Simulation summary

monoclinic AlNbO4 (C2/m), +0.75% uniaxial strain along [010] by HSE06 → first-shell Nb bond distance (max.) 2.301 angstrom, ⟨ε⊥⟩ -0.192 %
monoclinic Ti2NbTe4 (C2/m, monoclinic), +2.25% biaxial strain in the (001) plane by PBEsol → first-shell Nb bond distance (max.) 3.206 angstrom, strain along the (001) plane normal -1.185 %
monoclinic niobium diphosphide (C2/m, monoclinic), -1% biaxial strain in the (010) plane by r2SCAN → first-shell Nb bond distance (max.) 3.313 angstrom, strain along the (010) plane normal 0.621 %
orthorhombic Zr2NbReS8 (Imm2, orthorhombic), +0.75% uniaxial strain along [001] by r2SCAN+D3(BJ) → first-shell Nb bond distance (max.) 2.504 angstrom, ⟨ε⊥⟩ -0.200 %
orthorhombic NbV5 (Cmmm, orthorhombic), -0.5% biaxial strain in the (001) plane by r2SCAN → first-shell Nb bond distance (max.) 3.081 angstrom, strain along the (001) plane normal 0.515 %
monoclinic Nb3VSe10 (Pm, monoclinic), -1% biaxial strain in the (001) plane by r2SCAN+D3(BJ) → first-shell Nb bond distance (max.) 2.901 angstrom, strain along the (001) plane normal 1.339 %
orthorhombic TiNb3Ga4 (Pmm2, orthorhombic), +3% biaxial strain in the (001) plane by r2SCAN → first-shell Nb bond distance (max.) 3.307 angstrom, strain along the (001) plane normal -1.802 %
monoclinic Ta2Nb9 (C2/m, monoclinic), +3% uniaxial strain along [001] by r2SCAN → first-shell Nb bond distance (max.) 2.956 angstrom, ⟨ε⊥⟩ -1.237 %
orthorhombic Nb3VO8 (Pmmm, orthorhombic), -1.6% uniaxial strain along [100] by r2SCAN → first-shell Nb bond distance (max.) 2.064 angstrom, ⟨ε⊥⟩ 0.511 %
Nb3W3Mo2 (Cmm2) by r2SCAN → first-shell Nb bond distance (max.) 3.334 angstrom
orthorhombic Hf3Nb3Pt2 (Pmm2, orthorhombic), -1.5% uniaxial strain along [010] by r2SCAN → first-shell Nb bond distance (max.) 3.239 angstrom, ⟨ε⊥⟩ 0.302 %
orthorhombic Nb6MoPd (Cmmm, orthorhombic), at 12 GPa by r2SCAN → first-shell Nb bond distance (max.) 3.289 angstrom, relative volume variation -5.375 %
Nb5Cr (Cmmm), +1% biaxial strain in the (001) plane by r2SCAN → first-shell Nb bond distance (max.) 3.485 angstrom, strain along the (001) plane normal -1.057 %
NbPd2 (Immm), at 9 GPa by r2SCAN → first-shell Nb bond distance (max.) 2.786 angstrom, relative volume variation -3.831 %
orthorhombic Li3NbS2Se2 (Cmm2, orthorhombic), +0.8% biaxial strain in the (100) plane by HSE06 → first-shell Nb bond distance (max.) 2.391 angstrom
orthorhombic Y3NbO7 (Cmcm, orthorhombic), +2.4% biaxial strain in the (001) plane by HSE06 → first-shell Nb bond distance (max.) 1.987 angstrom, strain along the (001) plane normal -1.361 %
orthorhombic TaNb5P6 (Amm2, orthorhombic), -1% biaxial strain in the (100) plane by r2SCAN → first-shell Nb bond distance (max.) 2.537 angstrom, strain along the (100) plane normal 0.717 %
NbSn3S5Se3 (Cm), at 1 GPa by r2SCAN → first-shell Nb bond distance (max.) 2.774 angstrom, relative volume variation -2.424 %
La3NbO7 (Cmcm), +2.4% uniaxial strain along [010] by HSE06 → first-shell Nb bond distance (max.) 1.990 angstrom, ⟨ε⊥⟩ -0.483 %
orthorhombic Nb15Co (Cmmm, orthorhombic) by r2SCAN → first-shell Nb bond distance (max.) 3.336 angstrom
orthorhombic Nb3FeCu (Fmmm, orthorhombic), -0.75% biaxial strain in the (001) plane by r2SCAN → first-shell Nb bond distance (max.) 3.200 angstrom, strain along the (001) plane normal 0.903 %
monoclinic TaNb3As4Se4 (C2, monoclinic), at 2.5 GPa by r2SCAN → first-shell Nb bond distance (max.) 2.980 angstrom, relative volume variation -2.014 %
CrB-type NbB (Cmcm), -2% uniaxial strain along [100] by r2SCAN → first-shell Nb bond distance (max.) 2.603 angstrom, ⟨ε⊥⟩ 0.469 %
monoclinic Ga4TaNb3O16 (C2, monoclinic), -2.4% uniaxial strain along [001] by HSE06 → first-shell Nb bond distance (max.) 2.153 angstrom, ⟨ε⊥⟩ 0.585 %
orthorhombic Nb6AlGaC2 (Amm2, orthorhombic), +2% biaxial strain in the (010) plane by r2SCAN → first-shell Nb bond distance (max.) 2.221 angstrom, strain along the (010) plane normal -2.082 %
NbSn2S6 (C2/m), +1.5% uniaxial strain along [001] by r2SCAN+D3(BJ) → first-shell Nb bond distance (max.) 2.500 angstrom, ⟨ε⊥⟩ -0.358 %
orthorhombic Nb3GaN (Cmcm, orthorhombic), -0.8% biaxial strain in the (001) plane by r2SCAN → first-shell Nb bond distance (max.) 2.195 angstrom, strain along the (001) plane normal 0.610 %
monoclinic Mo2TaNbAs6 (Cm, monoclinic), at 3 GPa by r2SCAN → first-shell Nb bond distance (max.) 2.645 angstrom, relative volume variation -2.804 %
NbSn2Se6 (C2/m), at 1.5 GPa by r2SCAN+D3(BJ) → first-shell Nb bond distance (max.) 2.614 angstrom, relative volume variation -4.302 %
orthorhombic Nb5Ir (Cmmm, orthorhombic), at 8 GPa by r2SCAN → first-shell Nb bond distance (max.) 2.809 angstrom, relative volume variation -3.442 %
triclinic niobium pentaiodide (P-1, triclinic), at 2 GPa by r2SCAN+D3(BJ) → first-shell Nb bond distance (max.) 2.913 angstrom, relative volume variation -10.24 %
monoclinic PtNb2S6 (C2/m, monoclinic), -2.4% biaxial strain in the (001) plane by r2SCAN+D3(BJ) → first-shell Nb bond distance (max.) 2.616 angstrom, strain along the (001) plane normal 0.673 %